Computed values

thallium manganese chromium chloride (TlMnCrCl6) in #216, transition: Curie by r2SCAN+U+rVV10 fit to orders, Monte Carlo → Curie temperature from energy mapping 189 K